Simulation summary

Q: What does RPBE//rev-vdW-DF2 give for the reaction Rh(CH2CHCH2)3(g) + 9/4 chd(g) → Rh(s) + 15/4 C6H6(g) + 21/4 H2(g) (chd: 1,3-cyclohexadiene) (remark: this method missed its lab check, putting depositions too far uphill)?
A: The E_elec(products) − E_elec(reactants) is -1.59 eV, the reaction Gibbs energy at 200 °C with all gaseous species at partial pressures of 1 bar is -5.77 eV, the reaction Gibbs energy at 300 °C with all gaseous species at partial pressures of 1 bar is -6.43 eV and the reaction Gibbs energy at 400 °C with all gaseous species at partial pressures of 1 bar is -7.11 eV.